Fd-3m LaNi2(100) on P-3m1 SrZn2As2(0001) by r2SCAN+rVV10 (remark: this method failed a lab check: work of separation) -> work of separation 2.05 J/m²
F-43m CuCl(110) with a P21/c Ca3WO6(001) overlayer by r2SCAN+rVV10 -> work of separation 1.13 J/m², shortest distance across 1.81 Å, interface dipole -1.49 eV
Pm-3m PrMg(110) on Cmcm ScSi(010) by r2SCAN+rVV10 -> work of separation 1.64 J/m², shortest distance across 3.04 Å, contact potential 0.85 eV
interface between Au(001) and TiO2(001) (anatase type) by r2SCAN+rVV10 (remark: this method failed a lab check: a work of adhesion's change between two substrates) -> work of separation 0.83 J/m², work of adhesion (at most twice the metal's surface energy) 0.83 J/m², contact angle 114 degrees; vs lab value: Au on TiO2: work of adhesion 0.54 J/m² ((110) face, solid metal particles, ultrahigh vacuum, GISAXS particle shape)
P-3m1 Mg3Sb2(0001) with a F-43m AlAs(110) overlayer by r2SCAN+rVV10 -> work of separation 0.90 J/m², shortest distance across 2.54 Å, interface dipole 1.57 eV
R-3m Sb(0001) on Pm-3m LuMg(100) by r2SCAN+rVV10 -> work of separation 2.37 J/m², shortest distance across 2.86 Å, contact potential 0.89 eV
Fm-3m NdSb(100) on Immm RbO(001) by r2SCAN+rVV10 (remark: this method failed a lab check: work of separation) -> work of separation 0.34 J/m²
4H SiC(11-20) with a Cmc21 Si2N2O(110) overlayer by r2SCAN+rVV10 -> work of separation 3.14 J/m², shortest distance across 1.77 Å, interface dipole -0.54 eV